Task: estimate the LDA result for a (0 0 1)-oriented surface of titanium orthosilicate (space group P-421m, no. 113) (5.7 Å thick) (remark: doubtful: it includes the strain energy of another functional's geometry).
Answer: surface energy 1.1 J/m²

Q: What does mBEEF give for the (110) surface of L10 FeNi (space group P4/mmm) (7.0 Å film) (remark: doubtful: it includes the strain energy of another functional's geometry)?
A: The surface energy is 2.4 J/m².

Task: estimate the SevenNet-l3i5 (machine-learned potential) result for the (100) surface of VPd (space group Pnma) (4.6 Å film).
Answer: surface energy 1.2 J/m²

Q: What does MACE-MPA-0 (machine-learned potential) give for a (0 0 1)-oriented surface of Ga3P2As (space group C2/m, no. 12) (10.0 Å thick)?
A: The surface energy is 0.6 J/m².

Q: What does HSE12 give for a (1 0 0)-oriented surface of Fe3Al2B2 (space group Cmmm, no. 65) (4.3 Å thick) (remark: doubtful: it includes the strain energy of another functional's geometry)?
A: The surface energy is 2.1 J/m².

Q: What does HSE06 give for a (1 0 0)-oriented surface of LaYSbO2 (space group I4mm, no. 107) (3.9 Å thick) (remark: doubtful: it includes the strain energy of another functional's geometry)?
A: The surface energy is 0.8 J/m².

Task: estimate the PBEsol result for the (100) surface of Ag2HgSiSe4 (space group I-42m) (14.6 Å film).
Answer: surface energy 0.4 J/m²

Task: estimate the PET-OMat-S (machine-learned potential) result for the (001) surface of La2NiAgZn (space group P21/m) (13.8 Å film).
Answer: surface energy 0.6 J/m²

Task: estimate the SevenNet-0 (machine-learned potential) result for a (0 1 0)-oriented surface of MnOF2 (space group P21/c, no. 14) (7.4 Å thick).
Answer: surface energy 0.4 J/m²

Task: estimate the LDA result for a (1 1 0)-oriented surface of Rb2RhCo2S4 (space group Fmmm, no. 69) (9.8 Å thick) (remark: doubtful: it includes the strain energy of another functional's geometry).
Answer: surface energy 1.1 J/m²

Task: estimate the HISS+SOC result for a (0 1 0)-oriented surface of AgCdGaTe3 (space group Cm, no. 8) (4.4 Å thick) (remark: doubtful: it includes the strain energy of another functional's geometry).
Answer: surface energy 0.2 J/m²

Q: What does HSE06 give for a (0 1 0)-oriented surface of AgGaSTe (space group Cc, no. 9) (8.4 Å thick)?
A: The surface energy is 0.3 J/m².

Q: What does PBEsol give for the (11-20) surface of V2CS (space group R-3m) (6.1 Å film)?
A: The surface energy is 2.3 J/m².

Task: estimate the PET-OMat-S (machine-learned potential) result for a (1 1 0)-oriented surface of K3In2Br5 (space group I4/mmm, no. 139) (6.5 Å thick).
Answer: surface energy 0.1 J/m²

Task: estimate the PBEsol result for a (0 0 1)-oriented surface of Y4PdNi (space group C2/c, no. 15) (10.2 Å thick).
Answer: surface energy 1.1 J/m²

Task: estimate the HSE06 result for the (100) surface of GaAl4As3Sb2 (space group I-4m2) (6.2 Å film).
Answer: surface energy 0.7 J/m²